Simulation summary

2H-MoSe2 in P6_3/mmc, #194, Pt substituting for Mo (PtMo) by DD-RSH-CAM => minimum Pt–Se interatomic distance in charge state -2 2.41 Å, displacement of Pt from the lattice site in charge state -2 0.68 Å